Simulation summary

At the r²SCAN+rVV10 level, one CO molecule in a-SiO2 (bottleneck aperture in one simulation box, ringed by 8 Si and 8 O atoms, centered 2.08 Å from the closest atom of the empty glass, 2.57 Å O-to-O closest contact) (remark: a learned potential made the glass) shows a length of the diffusive jump over the energy barrier of 6.0 angstrom, a net displacement of the most displaced host atom in the barrier-crossing event of 0.3 angstrom, an energy barrier for that single jump from its higher-energy side at coarser settings of 0.71 eV and a saddle-point energy of that single hop relative to its lower-energy endpoint (lower-precision settings) of 1.18 eV.